First-principles data

* orthorhombic PtRu3 in Imm2, #44, on the lattice of Ru3Ni: r²SCAN S-wave velocity of the polycrystalline material 3.514 km s⁻¹, Debye temperature from elastic constants 499.9 K